Calculated properties

## Pt2La2Ca (space group No. 127), neutral La monovacancy, 30-atom cell, from the pure elements
MACE-MPA-0 (machine-learned potential) results
E_f: 2.42 eV